Computed values

With DFT-PBEsol, we obtain for Sn5Pb4Si3 (P3m1) (+3% biaxial strain in the (11-20) plane) a density of states within about 0.4 eV of the Fermi level of 0.300 states/eV per atom, an energy relative to the unstrained cell of 14.12 meV/atom and a mean in-plane stress, positive in tension of 2.216 GPa. Calculations on ZrPdCuIn (F-43m) with PET-OMat-S (machine-learned potential) yield a shear modulus (Hill average) of 37.84 GPa, a Young's modulus (Hill average) of 103.2 GPa, an elastic constant C11 of 149.4 GPa, an elastic constant C12 of 115.5 GPa, an elastic constant C44 of 64.26 GPa and a Poisson's ratio (Hill average) of 0.364. With DFT-r2SCAN, we obtain for PtAl (P63/mmc) a density of 11.10 g/cm³, a mean distance to the nearest neighbour of 2.558 Å, a lattice constant a of 3.746 Å, a lattice constant c of 5.465 Å and a mean distance from the Al site to its 6 nearest neighbours of 2.558 Å. As measured, PtAl (P213) has a density of 12.8 g/cm³ (X-ray). With r2SCAN+D3(BJ), we obtain for CTe2 (Cmce) (P = 4 GPa) a density of states within about 0.2 eV of the Fermi level of 0.141 states/eV per atom. Calculations on MgNi2Ga (Fm-3m) with MS1 yield a volume of 12 Å³/atom. Calculations on 3R-AgInO2 (+1.2% [11-20]/[0001] shear strain) with DFT-PBEsol (remark: doubtful: the gap is so narrow that the bands may be inverted) yield an electron effective mass of 0.30 m_e. Calculations on Cs2AlGaC4O12 (P-1) (uniaxial strain ε = -2% along [100]) with DFT-r2SCAN yield a calculated smallest direct gap of 4.891 eV. Calculations on ordered CdSe0.2Te0.8 (I-4) with DFT-r2SCAN yield a hole mass (harmonic mean over directions) of 0.211 m_e. With DFT-HSE06, we obtain for Ca2HfSnPN3 (Pm) (remark: doubtful: it includes the strain energy of another functional's geometry) a formation energy of -0.8 eV/atom. With TASK, we obtain for Sr2CaBi2 (Cmc21) ((001) biaxial strain, ε = +2%) a calculated band gap of 1.1 eV. With DFT-PBEsol, we obtain for PdPt2AgO6 (Cmmm) ((001) biaxial strain, ε = +0.8%) a density of states within about 0.2 eV of the Fermi level of 0.375 states/eV per atom, an energy relative to the unstrained cell of 1.439 meV/atom and a mean in-plane stress, positive in tension of 2.676 GPa. Calculations on Hf4MnFe3 (P4/mmm) with DFT-r2SCAN yield a lattice constant a of 3.125 Å, a lattice constant c of 12.56 Å, a density of 12.68 g/cm³, a mean distance to the nearest neighbour of 2.701 Å, a shortest distance from Hf to its first shell of neighbours of 2.689 Å and a longest distance from Hf to its first shell of neighbours of 2.730 Å.